Within r2SCAN, K8Na3Tl13 (space group No. 166) is found to have a bulk resistivity times mean free path along the axis where the product is largest of 244 ×10⁻¹⁶ Ω m².
Within HSE06, RbSmP4O12 (space group No. 15) (remark: 4f levels left out) is found to have a computed smallest valence-to-conduction band separation at the same k-point of 7.43 eV.
Within r2SCAN, Sm2Pd2In (space group No. 127) is found to have a stiffness matrix element C11 of 118 GPa, a stiffness matrix element C12 of 73.2 GPa, a stiffness matrix element C13 of 73.3 GPa, a stiffness matrix element C33 of 116 GPa, a stiffness matrix element C44 of 42.5 GPa and a stiffness matrix element C66 of 40.1 GPa.
Within r2SCAN, TaNb2W (space group No. 123) is found to have a perceptual lightness L* of 78, a colour parameter a* of 1, a CIELAB b* of 1 and a CIE 1976 a,b chroma of 1.
Ba3In2Si3 (space group Cmcm) was studied in r2SCAN, where its free-carrier plasma frequency equals 1.37 eV, its RMS Fermi velocity equals 3.21 ×10⁵ m/s, its resistivity–mean free path product (ρλ) equals 90.2 ×10⁻¹⁶ Ω m², its minimum plasma energy ħω_p equals 1.15 eV, its largest intraband plasma frequency equals 1.63 eV and its figure of merit ρλ along the optimal transport axis equals 64.1 ×10⁻¹⁶ Ω m².
Na2PaSnTe4 (space group No. 10) was studied in r²SCAN+rVV10, where its opposite-spin valence band edge below the VBM equals 0.78 eV and its energy of the other spin channel's band edge above the conduction band minimum equals 0.37 eV.
Within r2SCAN, Ag12Al3Sn (space group No. 123) is found to have a mean Bader effective charge QB of Ag of -0.27 e, a mean Bader effective charge QB of Al of 1.00 e and a mean Bader effective charge QB of Sn of 0.26 e.
Within r2SCAN, La6FeSn2S14 (space group No. 143) is found to have an opposite-spin valence band edge below the VBM of 0.71 eV and an energy of the other spin channel's band edge above the conduction band minimum of 0.58 eV.
LaScGa (space group No. 63) was studied in r2SCAN, where its La atomic magnetic moment μ(La) equals 0.24 μ_B and its Sc atomic magnetic moment μ(Sc) equals 0.25 μ_B.
CoZn8 (space group No. 139) was studied in r2SCAN, where its DOS at EF equals 0.24 per eV per atom.
Co2ZnAl3 (space group No. 123) was studied in r2SCAN, where its Im ε_inter at ħω = 0.5 eV equals 50, its Im ε_inter at ħω = 0.75 eV equals 35, its Im ε_inter at ħω = 1 eV equals 41, its Im ε_inter at ħω = 1.25 eV equals 41, its Im ε_inter at ħω = 1.5 eV equals 32 and its Im ε_inter at ħω = 2 eV equals 21.
Nb2NiTe6 (space group No. 12) was studied in r²SCAN+rVV10, where its average volume of nickel atoms by Bader partitioning equals 15.3 Å3, its average volume of niobium atoms by Bader partitioning equals 15.1 Å3 and its average volume of tellurium atoms by Bader partitioning equals 32.8 Å3.
Within r²SCAN+U+rVV10, NaTl2VBr6 (space group No. 148) is found to have a shortest V–Br bond length of 2.54 Å, a shortest Na–Br bond length of 2.86 Å and a shortest Tl–Br bond length of 3.30 Å.
Within r2SCAN, MgPtGe2 (space group No. 63) is found to have a mean Bader effective charge QB of Mg of 1.62 e, a mean Bader effective charge QB of Pt of -1.59 e and a mean Bader effective charge QB of Ge of -0.01 e.
CaSn2 (space group No. 65) was studied in r2SCAN, where its bare Drude plasma energy equals 5.65 eV, its lowest bare plasma energy over all polarisations equals 4.63 eV, its lowest plasmon energy equals 12.91 eV, its −ε1/ε2 at 633 nm equals 0.96, its solar absorptance of an opaque sample equals 25 % and its daylight transmission at 10 nm thickness equals 22 %.
Within r²SCAN+rVV10 shifted to the HSE06 gap, K8H3Cl4F (space group No. 166) is found to have a refractive index at 589 nm (E ⊥ c) of 1.57 and a c-axis refractive index at 589 nm of 1.58.
Within r2SCAN, MgAu5Ga (space group No. 123) is found to have a free-carrier plasma frequency of 7.77 eV, an RMS Fermi velocity of 12.1 ×10⁵ m/s, a resistivity–mean free path product (ρλ) of 10.3 ×10⁻¹⁶ Ω m², a minimum plasma energy ħω_p of 7.75 eV, a largest intraband plasma frequency of 7.82 eV and a figure of merit ρλ along the optimal transport axis of 10.2 ×10⁻¹⁶ Ω m².
La2Pd8As (space group No. 38) was studied in r2SCAN, where its Im ε_inter at ħω = 0.5 eV equals 59, its Im ε_inter at ħω = 0.75 eV equals 41, its Im ε_inter at ħω = 1 eV equals 35, its Im ε_inter at ħω = 1.25 eV equals 31, its Im ε_inter at ħω = 1.5 eV equals 30 and its Im ε_inter at ħω = 2 eV equals 24.
Within r2SCAN, Zn5Al7 (space group Pmm2) is found to have a hyperbolic window width of 0.00 eV and an average interband contribution to Im(ε) in the 800–2500 nm range of 54.
Within r²SCAN shifted to the HSE06 gap, LaAg(SeO4)2 (space group No. 164) is found to have a direct optical absorption onset E_onset at 1 μm⁻¹ of 5.46 eV, a computed absorption threshold measured from the band-gap energy of 0.84 eV, a direct optical absorption onset E_onset at 10 μm⁻¹ of 6.53 eV, a direct absorption coefficient at 589 nm of 0.00 per μm and an ideal solar cell efficiency for a 0.5 μm thick absorber with direct absorption only of 0.0 %.
Within r2SCAN, CuSCN (space group P63mc) is found to have a linear pressure coefficient of Eg of -79.5 meV/GPa, a computed bandgap volume deformation potential αV of 3.58 eV, a computed dE_g^dir/d ln V of -2.45 eV and a bulk modulus B of 45.0 GPa.
La4Bi2SbP (space group No. 10) was studied in r²SCAN+rVV10, where its Bi 6p-band center vs. EF (occupied states) equals -1.49 eV, its 5s-projected electron count per Sb site in the occupied bands equals 1.5, its Sb 5s-band center vs. EF (occupied states) equals -8.62 eV, its 5p-projected electron count per Sb site in the occupied bands equals 3.7, its Sb 5p-band center vs. EF (occupied states) equals -1.82 eV and its 3p-projected electron count per P site in the occupied bands equals 3.9.
Within r²SCAN+rVV10, Rb2PbI2Br2 (space group No. 139) is found to have an occupied I 5p band center relative to the valence band maximum of -1.22 eV, a 4p-projected electron count per Br site in the occupied bands of 5.5 and an occupied Br 4p band center relative to the valence band maximum of -2.64 eV.
Within r2SCAN, Ag3SiF8 (space group No. 21) is found to have a mean Bader effective charge QB of Ag of 0.98 e, a mean Bader effective charge QB of Si of 3.41 e and a mean Bader effective charge QB of F of -0.79 e.